## B2 FeSi, Sb as a dilute alloying solute
r²SCAN results
heat of solution of Sb on Si's site: 3.82 eV
heat of solution of Sb on Si's site at saturation: 3.82 eV
change of volume by one atom of Sb on Si's site: 11.3 Å³